DFT results

DD-PBE0 on HSE06 geometries gives a manganese dopant on a silicon site in zinc-blende Si₀.₅Ge₀.₅ (an ordered alloy, charge +1, spin 1, about Td symmetry, nucleus: Ge with 4 Si at 2.40 to 2.41 Å, 6.07 Å from the atom with the most spin, mean of 12 alike) (remark: may be spin-contaminated) a spin-up minus spin-down electron count in the atom's Voronoi cell of -0.019 electrons.
HSE predicts that Si on In's site next to a vacancy of P in zinc-blende InP [F-43m] (charge +1, spin 1/2, about Cs symmetry, nucleus: P with 1 Si at 2.28 Å and 3 In at 2.61 to 2.62 Å, 2.28 Å from the atom with the most spin, mean of 3 alike) has a spin-up minus spin-down electron count in the atom's Voronoi cell of 0.058 electrons, a spin-up minus spin-down s occupation in the atom's PAW sphere of 0.004 electrons, an atomic p spin population ρ_p (PAW sphere) of 0.023 electrons and a d contribution to the site's PAW-sphere spin magnetisation of 0.004 electrons.